Calculated properties

| Formula | Space group | Case | Functional | Remark | Result |
|---|---|---|---|---|---|
| aqueous conversion of [Ag(NO3)(H2O)3] (distorted tetrahedral, singlet, ligand bound by 1 O) to [Ag(NO3)(H2O)2] (seesaw, singlet, ligand bound by 2 O) | - | balanced by liquid water; ligand, in any protonation state: nitrate | r2SCAN-D4/SMD//B3LYP-D4 with no outer waters | not checked against measurements | Gibbs energy change under standard-state conditions at 25 °C -7.5 kJ mol⁻¹ |
| loss of one H atom from adsorbed NH2 to the Ru(10-15) surface, leaving NH* and H* | - | - | harmonic transition-state theory on RPBE//rev-vdW-DF2 | - | log₁₀ of the forward rate constant k_f (s⁻¹) at 200 °C 1.1; log₁₀ of the forward rate constant k_f (s⁻¹) at 300 °C 3.2; log₁₀ of the forward rate constant k_f (s⁻¹) at 400 °C 4.7; log₁₀(k_−1/s⁻¹), reverse step, per site with θ = 1 for each reacting adsorbate, T = 300 °C 3.1 |
| transfer of an hfac ligand from adsorbed Zn(C2H5)(hfac) to the Ir(111) surface to leave adsorbed Zn(C2H5) | - | hfac: hexafluoroacetylacetonate | r2SCAN+rVV10//rev-vdW-DF2 | the same calculation in rev-vdW-DF2 missed its lab check | activation barrier relative to the adsorbed reactant 0.55 eV; E_TS relative to the gas-phase reactant -2.92 eV |
| amorphous Ga-Zn oxide (Ga:Zn = 1:1) | - | Zn atom (bonded to 4 O; 3.22 Å from the defect) at an O vacancy (charge 0; the missing O was bonded to 3 Ga; nearest metals Ga at 1.5 Å, Ga at 1.7 Å, Ga at 2.7 Å, Zn at 3.1 Å and Zn at 3.2 Å) | r²SCAN | such values missed their lab check; a learned potential made the glass | zinc-67 quadrupolar coupling C_Q -25.7 MHz; electric-field-gradient (EFG) asymmetry η 0.66 |
| wurtzite AlN with 33.3% Sc on the cation sublattice | - | (0001)-oriented film at 0% biaxial strain, single Al32Sc16N48 special quasirandom structure | r2SCAN+rVV10 | not checked against measurements | unit-cell dimension a 3.262 angstrom; c-axis length 4.996 angstrom |
| model SiOCH: methylated a-SiO2, 2.8 Si-CH3 nm⁻², 1.4 OH nm⁻² | - | reaction Ru(cymene)(chd) → Ru(cymene)* + chd (Ru(cymene)(chd) = (1,3-cyclohexadiene)(p-cymene)ruthenium), 1.45 nm² surface unit cell, gas-phase pressure of 10 Pa | transition-state theory on optB88-vdW//r2SCAN+rVV10 | r2SCAN+rVV10 missed its lab check on sticking probabilities; a higher saddle may lie on the way; a lower path may exist; an upper limit; one patch of a glass that a learned potential made; the slab may have a lower form; with estimated vibrations | log₁₀ of the net reaction rate per surface site (s⁻¹) at 150 °C, side reactions ignored -31.1; log₁₀ of the net reaction rate per surface site (s⁻¹) at 250 °C, side reactions ignored -25.6; log₁₀ of the net reaction rate per surface site (s⁻¹) at 350 °C, side reactions ignored -21.9; log₁₀ of the net reaction rate per surface site (s⁻¹) at 450 °C, side reactions ignored -19.3 |
| amorphous multicomponent oxide with In, Ga and Zn cations in a mole ratio of 4:1:1 | - | In atom (with a share of the trapped electrons; neighbours O at 2.16, 2.23, 2.37 and 2.38 Å; nearest metal In at 2.97 Å; 3.39 Å from the defect) at interstitial H (charge -1; as a hydroxyl; nearest metals In at 2.4 Å, Zn at 2.6 Å, In at 2.8 Å, In at 2.8 Å and In at 3.1 Å) | HSE06 on r2SCAN geometries | such values missed their lab check, which had only other elements; a learned potential made the glass; metals trap two of the electrons, and in HSE06 such forms are almost never as stable as charge +1; includes a lasting rearrangement of the glass; the sign means little, as η is near 1 | ¹¹⁵In nuclear quadrupole coupling constant (C_Q) -238 MHz; electric-field-gradient (EFG) asymmetry η 0.96 |
| Si2N2O | Cmc21 | O on N's site next to O on N's site, charge -2, atom: O with 2 Si at 1.63 to 1.74 Å, part of the defect | PBEsol ΔSCF on r2SCAN geometries | such values missed their lab check | ΔBE(O 1s) vs. defect-free bulk -2.67 eV |
| product-side complex on the gas-phase silylation pathway from AlH(CH3)2 + Si2Cl6 to Al(SiCl3)(CH3)2 + SiHCl3 | - | multiplicity = 1 | ωB97X-D3(BJ) | - | S − S(separated reactants) at 298 K and 1 bar -161.2 J/(mol K); length of the extra aluminum-chlorine bond connecting the two reaction partners 2.56 angstrom; Mayer bond index of the additional Al–Cl bond joining the two reactants 0.32; sum of Hirshfeld charges on the atoms of the first reactant -0.03 e |
| amorphous In-Ga-Zn oxide (In:Ga:Zn = 3:1:1) | - | O atom (of a hydroxyl; neighbours Zn at 2.12 Å (which has 4 O), In at 2.22 Å (6 O), In at 2.23 Å (5 O); H at 0.975 Å; 0.97 Å from the defect) at interstitial H (charge +1; as a hydroxyl; nearest metals In at 2.5 Å, Zn at 2.6 Å, In at 2.8 Å, In at 2.8 Å and Zn at 2.8 Å) | r2SCAN with half a core hole | such values missed their lab check; a learned potential made the glass; includes a lasting rearrangement of the glass | E_onset(with defect) − E_onset(without defect) for the same atom's O K-edge absorption 2.57 eV; centre-of-gravity shift of the O K-edge absorption spectrum with respect to the same atom in the defect-free cell 1.56 eV |
| antiparallel bilayer of PtS2 on H-MoTe2 midway between AbA BaC and AbA CbA stacking | - | registry given bottom first, anions in caps, strained to a shared lattice constant a | HSE06-D3(BJ) on r2SCAN+rVV10 geometries | not checked against measurements; sensitive to the layer spacing, which this method didn't relax | energy relative to AbA BaC stacking 35.65 meV per unit cell |
| bare tetragonal SrTiO3(001), SrO-ended | - | - | r2SCAN+rVV10 | the real surface's reconstruction is left out; a thin slab's edges, which may be those of its other face | valence band maximum relative to vacuum -4.12 eV; E_CBM (vs. vacuum) -1.72 eV |
| gaseous bis(cyclopentadienyl)dimethylzirconium (ZrCp2Me2) | - | Zr atom (bonded to 12 C), in the isolated-molecule limit | RPBE ΔSCF on r2SCAN+rVV10 geometries | its lab check passed, but lacked some of these elements; less sure for a transition metal in a compound | ΔBE(Zr 3d5/2) vs. gas-phase ZrCl4 (reference Zr bonded to 4 Cl) -3.36 eV |
| a free-standing (110) film of 8 cation layers cut from monoclinic (P21/c) HfO2 | - | with 4 H2O taken up on each face per 38 Å² cell | PBEsol on r2SCAN+rVV10 geometries | not checked against measurements | energy with respect to the bulk monoclinic (P21/c) phase and isolated H2O at 0 K -212.4 meV per cation |
| gas-phase dissociative electron attachment e⁻ + EtCHO → CH3CHCHO⁻ + H | - | parent molecule: propanal | B2GP-PLYP-D3(BJ)//ωB97X-D3(BJ) | not checked against measurements | thermochemical threshold at 0 K 2.18 eV |
| Ag(110) substrate with a pseudomorphic Al coating | - | - | RPBE | the same calculation in r2SCAN+rVV10 missed its lab check on wetting | ΔE per atom for adding monolayer 1 from unstrained bulk metal (< 0 for wetting) 0.05 eV; energy change per atom on transferring metal from its unstrained bulk to monolayer 2 0.09 eV; energy change per atom on transferring metal from its unstrained bulk to monolayer 3 -0.10 eV; change in surface free energy from the first ML at 0 K, with the metal chemical potential set to the bulk metal 0.07 J/m^2; binding energy per atom of the first monolayer relative to free atoms (positive = bound) 3.10 eV; energy per atom for the first ML to go subsurface, under the outermost substrate layer -0.17 eV |